First-principles data

sodium tetrachlorobismuthate, 2D sheet, in-plane strain: +2%, biaxial by LAK => IP 7.89 eV
O2 Pb1 Sn1, 2D sheet by DFT-LDA (remark: doubtful) => IP 5.75 eV